Formula, Symmetry, Theory, Result
Cu₈NiPt, "P4/m, tetragonal", PBEsol, formation energy 0.0 eV atom⁻¹
AlAsIn₂P₂, "I-4m2, tetragonal", HSE06, computed band gap E_g 1.7 eV